formula, system, method, remark, (+1/-1) thermodynamic transition level below the conduction band edge [eV]
chlorine substituting for oxygen in amorphous indium gallium zinc oxide (In:Ga:Zn = 1:1:4), "on O site, pre-defect bond distances to Ga/Zn/Zn = 1.82/1.90/1.94 Å", HSE06 (relaxed in HSE06), a learned potential made the glass; not checked against measurements; one site in one model, -0.32